We ran ωB97M-V//r2SCAN+rVV10 on the reaction [CH3O3S]* + Ru(tmm)(CO)3 → [CH3O3S]Ru(tmm)(CO)2* + CO (Ru(tmm)(CO)3 = tricarbonyl(trimethylenemethane)ruthenium) at a full inhibitor layer of methanesulfonic acid (bound by MeSO3H + OH* → CH3SO3* + H2O; 0.7 per nm²) on methylated a-SiO2 (SiOCH model) with 2.8 Si-CH3 and 1.4 OH per nm² (in-plane cell area 1.45 nm²) (remark: not checked against measurements; an unconfirmed saddle; one patch of a glass that a learned potential made; the slab may have a lower form) and found that its transition-state energy referenced to the reactants at infinite separation is 1.28 eV and its activation barrier from the adsorbed state is 1.80 eV.

We ran r2SCAN-D4/SMD//B3LYP-D4 with 12 explicit outer waters on the aqueous equilibrium [Ru(H2O)6]³⁺ + C6H5O7³⁻ ⇌ [Ru(C6H5O7)(H2O)3] + 3 H2O (ligand, in any protonation state: citrate) (remark: the same calculation in ωB97M-V/SMD missed its lab check; the method's mean absolute error on like measurements is 1.9 log units) and found that its log₁₀ K_bind (25 °C) is 23.5.

When tetragonal (P42/nmc) Hf0.5Zr0.5O2 with V on 6.25% of the cation sites and N on 3.12% of the anion sites (stress-free, one quasi-random Hf15Zr15V2O62N2 cell) is calculated with r2SCAN (remark: the same calculation in r2SCAN+rVV10 missed its lab check), the energy referenced to the polar Pca21 structure is 24.2 meV per formula unit.

We ran binary-encounter-Bethe (BEB) theory on Hartree-Fock orbitals with an ωB97M-V threshold on gaseous CdBr (name: cadmium monobromide) (remark: not checked against measurements) and found that its peak total electron-impact ionisation cross-section is 8.68 Å² and its electron energy at the ionization cross section maximum is 63 eV.

We ran scalar-relativistic MP2 on the isolated neutral Mg–Nb diatomic system (zero of energy at infinitely separated atoms, lowest electronic state obtained) (remark: not checked against measurements; less sure, as one determinant describes the pair poorly) and found that its interatomic potential energy U(r) at r = 0.6 Å is 552.6 eV, its interatomic potential energy U(r) at r = 0.7 Å is 328.2 eV and its interatomic potential energy U(r) at r = 0.8 Å is 210.3 eV.

When the reaction Ir* + 2 HCOOH(g) → Ir(HCOO)2(g) + H2(g) at the added Ir atom (originally bonded to 3 Ir) on Ir(111) carrying one adatom (1.59 nm² slab cell) is calculated with RPBE//r2SCAN+rVV10 (remark: not checked against measurements; its electronic state is in doubt), the net reaction energy per atom removed is 1.95 eV.

When an O atom (bonded to 2 In and 2 Ga; 3.97 Å from the defect) at an O vacancy holding one H (charge -1; as H on metal; the missing O was bonded to 3 In and 1 Zn; nearest metals Zn at 1.6 Å, In at 1.9 Å, In at 2.4 Å, In at 2.4 Å and Ga at 3.5 Å) in amorphous-phase InGaZnO4 is calculated with LAK on r2SCAN geometries (remark: such values missed their lab check; a learned potential made the glass; metals trap two of the electrons, and in HSE06 such forms are almost never as stable as charge +1), the ¹⁷O C_Q is -1.45 MHz.

We ran r2SCAN+rVV10 on the reaction Hf* + F* + HCOOH(g) → Hf(HCOO)* + HF(g) at a top Hf atom (originally bonded to 5 F and 1 O) on a-HfO2 surface, F surface density 6.7 nm⁻² (1.19 nm² slab cell) (remark: not checked against measurements; one patch of a glass that a learned potential made; the surface is metastable, as it has a lower form) and found that its ΔE_uptake of the ligand is -0.20 eV.

When F_O in amorphous Ga-Zn oxide (Ga:Zn = 2:1) (on a threefold-coordinated O site with Ga (1.81, 1.88 Å) and Zn (1.99 Å) neighbors in the pristine host) is calculated with r2SCAN (remark: a learned potential made the glass; not checked against measurements; one site in one model), the (1−/1+) defect level below the bottom of the conduction band is -0.27 eV.

When trimethoxy(propyl)silane adsorbed on TiN(111) with θ(O) = 1 at the next N sites and θ(H) = 1/3 on top of the O (0.93 nm² supercell, gas pressure 10 Pa) is calculated with transition-state theory on optB88-vdW//r2SCAN+rVV10 (remark: not checked against measurements; includes a surface proton's move), the log10 of the equilibrium fractional coverage of the molecular (non-dissociated) precursor state at 250 °C, ignoring its reactions is -2.2.

We ran HSE06 on r2SCAN geometries on Fd-3m Ge_(1−x)Te_x with x = 0.781% (3.4×10²⁰ substitutional Te atoms per cm³) (neutral dopants in a periodic supercell, undoped r2SCAN lattice parameters, without SOC, CBM taken at L) (remark: this method missed its lab check; dopant states pin the Fermi level, so the carrier count is an estimate) and found that its BM shift (undoped host, RBA, same electron density n) is 0.438 eV, its optical mass for the same number of electrons added to the frozen bands of the undoped host is 0.162 m0 and its unscreened Drude plasma frequency of the pure host with equivalent rigid-band electron doping is 2.26 eV.

When the reaction Si-O + HCl → Si-Cl + H-O of one molecule with one Si-O bond in organosilicate glass (SiCOH) with one methyl group to each Si (modelled as Si22C22O33H66) (at one 1.63 Å bond picked as typical, with the attacked Si bonded to 3 O and 1 C, and the leaving O to 2 Si at an angle of 133° to the bond) is calculated with r2SCAN on r2SCAN+rVV10 geometries (remark: the same calculation in r2SCAN+rVV10 missed its lab check on reaction energies; the glass is a bond-switching model), the energy change on reaction, starting from the free gas and the gas-free glass (negative when favoured) is 0.56 eV.

When an O atom (bonded to 1 In and 4 Zn; to 1 In and 3 Zn without the defect; 3.99 Å from the defect) at interstitial H (charge -1; as H on metal; nearest metals Zn at 1.6 Å, Zn at 1.9 Å, Zn at 2.4 Å, Zn at 2.4 Å and Zn at 2.9 Å) in amorphous oxide of In and Zn in the atomic ratio 1:5 is calculated with LAK on r2SCAN geometries (remark: such values missed their lab check; a learned potential made the glass; usually not the lowest form at this charge), the ¹⁷O C_Q is 2.11 MHz.

When wurtzite-structure AlN containing 8.33 at.% calcium and 8.33 at.% hafnium relative to total cations ((0001) film, equibiaxial strain 0%, one SQS realization, cell contents Al40Ca4Hf4N48) is calculated with LDA (remark: not checked against measurements), the longitudinal acoustic velocity along c (open circuit) is 8.68 km/s.

When the gas-phase dissociative electron attachment e⁻ + In(iPr)2 → In(iPr) + iPr⁻ is calculated with r2SCAN-D4//ωB97X-D3(BJ) (remark: not checked against measurements), the thermodynamic threshold energy at 0 K is 1.15 eV.

When GaMe adsorbed on hydroxylated α-Al2O3(0001), with 15.3 bridging OH per nm² (0.73 intact molecules per nm²) is calculated with HSE06-D3//r2SCAN+rVV10 (remark: not checked against measurements), the E_slab+ads − E_slab − E_ads,free is -0.97 eV.

We ran ωB97M-V without VV10//ωB97X-D3(BJ) on gaseous VCp (name: (cyclopentadienyl)vanadium) and found that its dipole moment μ is 1.57 D.

We ran r2SCAN on the recoil ejection of Cl from the surface of Si(100)-(2×1):H surface (one H per dimer atom) after substitution of Cl for H at 3.4 sites/nm² (Cl recoil perpendicular to and away from the surface, outermost site, 1 Cl–Si surface bond, cell area 1.18 nm², 0 K) (remark: this method missed its lab check on differences between elements' cohesive energies) and found that its rigid dissociation energy for loss of neutral Cl (no atoms relaxed) is 4.12 eV.

When the removal of one surface atom as AlBr3(g) on pristine AlN(10-10) after adsorption of 6.5 HBr/nm² (0.93 nm² slab cell) is calculated with rev-vdW-DF2//r2SCAN+rVV10 (remark: not checked against measurements; an upper bound), the energy required for removal at the least strongly held site found, any ligands being taken from the surface is 4.17 eV.

When [Cu(P2O7)(H2O)3]²⁻ in aqueous solution (square pyramidal, doublet, ligand bound by 2 phosphoryl O; ligand, in any protonation state: pyrophosphate) is calculated with B3LYP-D4/C-PCM with 12 explicit outer waters, the average Cu–O(phosphoryl) bond length is 1.954 Å, the ⟨r(Cu–OH2)⟩ is 2.151 Å, the number of H-bonds donated to outer-shell waters is 3 and the number of HOH···solute hydrogen bonds from the outer waters is 11.

When polar orthorhombic (Pca21) ZrO2 with Lu on 6.25% of the cation sites and compensating vacancies on 1.56% of the O sites ((001) film at -2% biaxial strain, one quasi-random Zr30Lu2O63 cell, single domain, axis 1 the long one and 3 along the polarization as counted from fluorite) is calculated with LDA (remark: not checked against measurements), the e31 is -0.05 C/m2, the e32 is -1.84 C/m2, the e15 is 0.09 C/m2 and the e24 is 0.93 C/m2.

When the reaction O-H* + Mo(NtBu)2(NMe2)2 → O-Mo(NtBu)(NHtBu)(NMe2)2* (Mo(NtBu)2(NMe2)2 = bis(tert-butylimido)bis(dimethylamido)molybdenum) on model native oxide of Mo: a-MoO3, 4.1 OH nm⁻² (in-plane cell area 1.46 nm²) is calculated with optB88-vdW//r2SCAN+rVV10 (remark: r2SCAN+rVV10 missed its lab check on barriers; a lower path may exist; one patch of a glass that a learned potential made), the transition-state energy referenced to the reactants at infinite separation is -1.36 eV.

We ran r2SCAN+rVV10 on the reaction N(g) → N(surface) on N adsorbed on clean Ge(100)-p(2×2) with tilted dimers, 6.3 atoms/nm² (1.28 nm² slab cell) (remark: this method missed its lab check on metals; a rebuilt layer, which a real surface needn't reach) and found that its mean reaction energy between zero coverage and this coverage is -4.68 eV.

When the reaction H2* → 2 H* on Al/Sc-terminated Al3Sc(111) is calculated with harmonic transition-state theory on optB88-vdW//rev-vdW-DF2 (remark: the same calculation in rev-vdW-DF2 missed its lab check on barriers; DFT didn't follow the whole path), the log₁₀ of the forward rate constant kf (s⁻¹) at 200 °C is 7.8, the log₁₀ of the forward rate constant kf (s⁻¹) at 300 °C is 8.5, the log₁₀ of the forward rate constant kf (s⁻¹) at 400 °C is 9.1, the log10 of the backward rate constant in site⁻¹ s⁻¹ at 300 °C and unit coverages is 3.8 and the log10 of the probability of reaction per surface impingement from the gas at 300 °C is -3.7.

When dissociative electron attachment to gas-phase SnFI2 yielding SnI2⁻ + F is calculated with CCSD(T)//ωB97X-D3(BJ) (remark: not checked against measurements), the thermodynamic threshold energy at 0 K is 1.25 eV.

We ran HSE06 on Mg on Sn's site in rutile SnO2 [P42/mnm] (charge +1, spin 3/2, about Cs symmetry, nucleus: O with 2 Sn at 2.16 to 2.18 Å and 1 Mg at 2.22 Å, with the most spin, mean of 3 alike) (remark: a lower, rearranged state exists; the ground state is unsure) and found that its p-projected spin magnetization within the atom's PAW sphere is 0.729 electrons.

We ran B3LYP-D4/C-PCM on the second activated complex formed as Cl⁻ breaks the Ga–N bond of Ga(OH)2(H2O)-NHGa(OH)2(H2O) (a cluster mimicking GaN) in aqueous solution (3 further explicit waters, etchant at 1 mol/L, a path on which the metal first binds the new group; at this point: Ga-N breaks) and found that its Ga(central)–N(leaving) bond length is 2.961 Å and its imaginary frequency magnitude is 111 1/cm.

When the gas-phase electron-impact dissociative ionization CF3CHFCHF2 + e⁻ → CHF2CHCF3⁺ (rearranged) + F + 2e⁻ (parent molecule: 1,1,1,2,3,3-hexafluoropropane) is calculated with r2SCAN-D4//ωB97X-D3(BJ), the thermodynamic threshold energy at 0 K is 13.63 eV.

When surface-mediated loss of the P(CH3)3 ligand, Cu(P(CH3)3)* → Cu* + P(CH3)3*, on Al-terminated θ-CuAl2(001) is calculated with harmonic transition-state theory on optB88-vdW//rev-vdW-DF2 (remark: the same calculation in rev-vdW-DF2 missed its lab check on barriers), the log₁₀ of the forward rate constant kf (s⁻¹) at 200 °C is 5.0, the log₁₀ of the forward rate constant kf (s⁻¹) at 300 °C is 6.3 and the log₁₀ of the forward rate constant kf (s⁻¹) at 400 °C is 7.3.

We ran r2SCAN + Landauer transport on C at the Σ13 (431)[-111] symmetric tilt grain boundary in bcc Mo (interstitial, 0.99 solute atoms per nm²) (remark: this method missed its lab check on pure metals' clean boundaries; may not be converged) and found that its ΔRA relative to the clean boundary is 0.007 fΩ m², its specific resistance is 0.817 fΩ m², its mean electron reflection probability is 49.2 % and its area-normalised Landauer conductance, G/A is 0.6022 ×10¹⁵ S/m².

When the reaction Ru(EtCp)(NC4H4) → C11H12NRu* + H* (by C-H scission; Ru(EtCp)(NC4H4) = (ethylcyclopentadienyl)(pyrrolyl)ruthenium) on Ru (0001), bare (in-plane cell area 1.01 nm²) is calculated with r2SCAN+rVV10 (remark: crowded by its periodic images), the C–H separation at the saddle point for the bond that breaks is 1.48 Å, the lower bound on the imaginary frequency of the transition state is 775 1/cm and the zero-point correction to the TS energy referenced to the separated reactants is -0.27 eV.

We ran HSE06 on an O vacancy holding one H (charge 0; as H on metal; the missing O was bonded to 1 Ga and 2 Zn; nearest metals Ga at 1.6 Å, Zn at 1.7 Å, Zn at 2.3 Å, Ga at 3.2 Å and Ga at 3.4 Å) in amorphous Ga-Zn oxide (Ga:Zn = 1:1) (remark: not checked against measurements; a learned potential made the glass) and found that its energy relative to the average of the states with one more and one fewer electron (positive means this form is never stable) is 1.36 eV.